DFT results

Compound	Symmetry	System	Method	Result
Cr2MnSi	Immm	-	r2SCAN with spin–orbit coupling	orbital moments (spins along c, Cr) -0.003 μB; orbital moments (spins along c, Mn) 0.027 μB; orbital moments (spins along a, Cr) -0.002 μB
SrB2S4	P21/c	interstitial boron (B_{i})	DD-RSH-CAM	transition level above valence band (+3/+1) 1.16 eV; transition level below conduction band (+3/+1) 3.33 eV; transition level above valence band (-1/-2) 4.06 eV; transition level below conduction band (-1/-2) 0.43 eV; transition level above valence band (-2/-3) 4.49 eV; transition level below conduction band (-2/-3) 0.00 eV